Calculated properties

We ran r2SCAN+rVV10 with HSE06 band edges on a tetragonal CuAl2(110)/trigonal Se(10-10) Schottky contact (remark: this method failed a lab check: a barrier's change between two metals on one substrate) and found that its n-type barrier height is 0.458 eV and its p-type barrier height is 1.12 eV.
When SnO monolayer on a Bi(01-12) electrode is calculated with r2SCAN+rVV10 with HSE06 band edges (remark: this method failed a lab check: a barrier's change between two contacts, against spectra), the n-type barrier height is 1.86 eV and the p-type barrier height is 2.13 eV.